DFT results

According to LDA, hexagonal Co3Ni [P-6m2] has a magnetization M of 1.3 μB/atom.

According to HSE06+D3(BJ), monoclinic tetrachloroplumbane (PbCl4) [C2/c] (under 4.5 GPa) has a calculated direct band gap of 2.719 eV.

According to r2SCAN, Si3P4 [P31c] has a heat of formation of 0.0 eV/atom.

At the MS-B86bl level, tetragonal Sc4HfZrIn2 [I4/mmm] shows an average volume per atom of 23 Å3/atom.

At the PBEsol level, tetragonal Cd2SnSiP4 [I-42m] (using the Cd2SnSiAs4 cell parameters) shows a lowest zone-center optical phonon frequency (negative if imaginary) of 63.15 cm-1.

According to PBEsol, LaIrRh [Imma] has a vL (polycrystal) of 4.406 km/s, a speed of sound (shear waves, polycrystal) of 2.139 km/s and a θD from the mean sound velocity of 271.3 K.

According to vdW-DF-cx, orthorhombic TaNb3Au2 [Amm2] has an average volume per atom of 17 Å3/atom.

According to r2SCAN+rVV10, Cd7S2Se3Te2 [R3m] has a me* of 0.09 mₑ.